DFT results

Formula & Symmetry & System & Method & Remark & Result \\
\hline
Cd6S2Se3Te & P31m & uniaxially strained by +1.2% along [0001] & DFT-PBEsol & - & average Poisson strain -0.379 % \\
Os2NaO6 & Fd-3m & - & PET-OMAD-S (machine-learned potential) & - & mean atomic volume 14.2 A^3/atom \\
Ti3ZrSi4 & Pmm2 & - & DFT (LDA) & doubtful: it includes the strain energy of another functional's geometry & formation energy from the elements -0.61 eV per atom \\
zinc blende AlP & - & - & PET-OMat-S (machine-learned potential) & - & mean atomic volume 20.9 A^3/atom \\
GaS & - & 2D form, +3% in-plane biaxial strain & DFT-PBEsol & - & average nearest-neighbor distance 2.365 Å; height difference Δz between the highest and lowest atoms 4.498 Å; minimum first-shell distance around Ga 2.365 Å; longest Ga–neighbour distance in the first coordination sphere 2.433 Å \\
W3TaS8 & Pmm2 & pressurized to 8 GPa & DFT-PBEsol & - & computed electronic band gap 0.00 eV \\
RbSr3AsSe2 & P4/mmm & -2% biaxial strain in the (001) plane & PET-OMat-S (machine-learned potential) & - & ΔE vs. the undeformed cell 6.083 meV/atom; mean in-plane stress σ_∥ (positive = tensile) -1.395 GPa \\
SnSi5 & P21/m & +1% biaxial strain parallel to (001) & DFT (LDA) & - & mean atomic volume 22.2 A^3/atom \\